Computed values

[rev-vdW-DF2] reaction CNH* → NH* + C* on N-terminated ε-TaN(10-11) (remark: not checked against measurements): ΔE_r (each adsorbed species calculated separately) = -0.45 eV
[rev-vdW-DF2//r²SCAN+rVV10] a-Si3N4 surface bearing 4.3 NH2 groups and 4.3 NH groups per nm², reaction N-H* + HBpin → N-B(pin)* + H2 (HBpin = pinacolborane), 1.16 nm² cell (remark: r2SCAN+rVV10 missed its lab check on barriers; its edge-sharing tetrahedra may be unusually reactive; one patch of a glass that a learned potential made; the slab has a lower form): activation energy from the adsorbed state = 1.01 eV, energy of the transition state with respect to the separated reactants = 0.17 eV
[r²SCAN on r²SCAN+rVV10 geometries] bare (100) face of TiN, C atom (bonded to 2 H and 2 C; 2.9 Å above the adsorbate-free surface's top heavy atom) of intact adsorbed butanal, coverage 0.86 per nm² (remark: the hole is probably overscreened in this small cell): final-state partial charge on C from Bader analysis, including the charge of the core hole = -1.08 e, change in adsorbate Bader electron population from the ground state to the core-hole state (overestimates electron transfer) = 0.44
[PBE0-D3(BJ)//ωB97X-D3(BJ)] gas-phase electron-impact dissociative ionization e + VO2Br → VOBr⁺ + O + 2e (remark: not checked against measurements): thermochemical threshold at 0 K = 13.74 eV
[LAK on r²SCAN geometries] amorphous Ga2O3, O atom (neighbours Ga at 1.86 Å (which has 4 O), Ga at 1.95 Å (5 O), Ga at 2.15 Å (5 O); 2.62 Å from the defect) at an O vacancy holding one H (charge 0; as H on metal; the missing O was bonded to 3 Ga; nearest metals Ga at 1.2 Å, Ga at 1.8 Å, Ga at 2.5 Å, Ga at 3.1 Å and Ga at 3.2 Å) (remark: a learned potential made the glass; this form is never the stable one in HSE06): site-projected s spin magnetisation (PAW sphere) = 0.006 electrons, p-orbital spin population in the atom's PAW sphere = 0.073 electrons
[HSE06 ΔSCF on r²SCAN+rVV10 geometries] hydroxylated monoclinic HfO2(-111), with 2.3 terminal OH and 2.3 bridging OH per nm², N atom (bonded to 2 C, and to Hf of the surface) of intact adsorbed imidazole, coverage 0.76 per nm² (remark: its lab check passed, but had no case like this): N 1s core ionization energy (relative to the vacuum level of the surface with no adsorbate, calibrated using one experimental peak) = 405.15 eV
[r²SCAN+rVV10] (Zn, Si)-codoped w-AlN with Zn on 16.7% and Si on 16.7% of cation sites, stress-free, one quasi-random Al32Zn8Si8N48 cell: mean Z* of Al normal to the c axis = 2.59 e, Z*_33(Al), mean, with axis 3 along c = 2.73 e, mean Z* of Zn normal to the c axis = 1.79 e, Z*_33(Zn), mean, with axis 3 along c = 1.91 e, mean Z* of Si normal to the c axis = 3.13 e, Z*_33(Si), mean, with axis 3 along c = 3.21 e
[r²SCAN] interstitial O in amorphous In-Ga oxide (In:Ga = 1:5), charge 0, as a peroxide ion, with O bonded to Ga at 2.00 Å, Ga at 2.02 Å, and O bonded to Ga at 1.86 Å, In at 2.52 Å (remark: a learned potential made the glass): internuclear separation of the bonded O–O pair = 1.457 Å, harmonic frequency of the defect's highest localized mode with the host clamped = 945 cm⁻¹, average net Bader charge on that O = -0.72 e
[ωB97M-V//r²SCAN+rVV10] fluorine-terminated bixbyite-type In2O3(111) with a F surface density of 3.4 nm⁻², reaction InCl2* + F* → In vacancy + InFCl2(g) at a top In atom (originally bonded to 3 O and 3 F), 1.78 nm² cell (remark: not checked against measurements; a state may be metastable): ΔE_des of the etch product = 6.16 eV
[r²SCAN-D4//ωB97X-D3(BJ)] gas-phase ion-pair formation e⁻ + InMe3(NMe3) → InMe2(NMe3)⁺ + CH3⁻ + e⁻ (remark: not checked against measurements): thermochemical threshold at 0 K = 7.68 eV
[DD-r²SCAN] α-quartz silicon dioxide (space group P3221), B-on-Si substitution paired with an O monovacancy, in its lowest form at each charge (remark: not checked against measurements): relaxation volume for q = +1, E_F at the VBM = -9.6 Å^3, relaxation volume in charge state +1 with the Fermi level at the conduction band minimum = 11.1 Å^3, rate of change of the formation energy with equibiaxial tensile strain in (001), charge +1, Fermi level at the top of the valence band = 30 meV/%, minimum ∂E_form/∂ε over orientations, uniaxial tension along [100] with lateral relaxation, charge state +1, Fermi level at E_v = -32 meV/%, strain coefficient of the formation energy (tension positive) for uniaxial loading along [100] with free lateral relaxation, most positive over orientations, charge +1, Fermi level at E_V = 77 meV/%
[RPBE//rev-vdW-DF2] MoOCl3_ads on molybdenum (321) (remark: the same calculation in rev-vdW-DF2 missed its lab check on binding energies; some starts fell apart, so it may be short-lived): harmonic-oscillator adsorption free energy at 10 Pa, 200 °C = -2.83 eV, harmonic-oscillator adsorption free energy at 10 Pa, 300 °C = -2.52 eV, harmonic-oscillator adsorption free energy at 10 Pa, 400 °C = -2.22 eV